According to hybrid DFT (HSE06), a complex of yttrium replacing zirconium and germanium replacing zirconium in monoclinic zirconia (charge 0, spin 1/2, about C1 symmetry, nucleus: Zr with 7 O at 2.07 to 2.21 Å, 2.18 Å from the atom with the most spin) (remark: a lower, rearranged state exists; the isotropic part lacks core polarization) has a Zr-91 spin-dipolar hyperfine constant A_dip (A∥ = A_iso + 2A_dip) of 0.32 MHz.